| Compound | Space group | Case | Functional | Remark | Result |
|---|---|---|---|---|---|
| MnGeSe₄ | P2/m | spins ferromagnetic | r²SCAN+rVV10 | - | DOS within ~0.4 eV of E_F 0.309 states/eV per atom; spin polarization around the Fermi energy 17.11 %; largest atomic spin magnetic moment 3.162 Bohr magnetons |
| ordered SnSe₁.₂₅Te₀.₇₅ | P3m1 | on the lattice of W4Se5Te3 | vdW-DF2 | - | DOS within ~0.4 eV of E_F 0.564 states/eV per atom |
| Fe₂TeSe₆ | P4₂/mnm | - | optB88-vdW | - | DOS within ~0.4 eV of E_F 0.867 states/eV per atom; spin polarization around the Fermi energy -12.50 %; largest atomic spin magnetic moment 2.056 Bohr magnetons |
| Ba8LaYC10 | P4 | - | r2SCAN meta-GGA | - | DOS within ~0.4 eV of E_F 1.056 states/eV per atom |
| BaMoAsO₆ | P-31c | - | DFT-LDA | - | DOS within ~0.4 eV of E_F 0.226 states/eV per atom; largest atomic spin magnetic moment 0.000 Bohr magnetons |
| Sn2WMoTe8 | P3m1 | - | rev-vdW-DF2 | - | DOS within ~0.4 eV of E_F 0.419 states/eV per atom |
| Ta₂Sn₂S₇Se | P3m1 | at 2 GPa | rVV10 | - | DOS within ~0.4 eV of E_F 0.335 states/eV per atom |
| HfZr₃STe₇ | P3m1 | at 3 GPa | HSE06+D3(BJ) | - | DOS within ~0.4 eV of E_F 0.200 states/eV per atom |
| W₂Fe₆SiGe₃ | I4mm | - | r2SCAN meta-GGA | - | DOS within ~0.4 eV of E_F 0.527 states/eV per atom |
| MoPt₂Cd | P4/mmm | - | r2SCAN meta-GGA | - | DOS within ~0.4 eV of E_F 0.531 states/eV per atom |
| Ti₈CuPdZn₂ | I4/mmm | - | DFT (PBEsol) | - | DOS within ~0.4 eV of E_F 0.805 states/eV per atom; VRH shear modulus G 53.75 GPa; VRH-averaged elastic modulus E 142.2 GPa; elastic stiffness coefficient c11 190.3 GPa; elastic stiffness coefficient c12 87.78 GPa; elastic stiffness coefficient c13 123.1 GPa |
| NiAu2 | Cmcm | - | r2SCAN meta-GGA | doubtful | DOS within ~0.4 eV of E_F 1.090 states/eV per atom |